DFT results

* Cu<sub>2</sub>Ga<sub>2</sub>Se<sub>3</sub>S (space group C2): r²SCAN computed minimum direct band gap 0.73 eV [expt.: CuGaS0.5Se1.5 (alloy, I-42d): optical gap 1.67 eV (absorption)]
* RhIrBr<sub>6</sub> (space group C2): r2SCAN+rVV10 computed minimum direct band gap 1.46 eV, computed SOC-corrected band gap 1.25 eV
* zirconium trisulphide (space group P2<sub>1</sub>/m): r2SCAN+rVV10 computed minimum direct band gap 1.53 eV [expt.: smallest direct gap 2.57 eV (ZrSe3 type, single crystal, E perpendicular to b, optical absorption)]
* Sr<sub>2</sub>BN<sub>2</sub>F (space group Pnma): r²SCAN computed minimum direct band gap 3.06 eV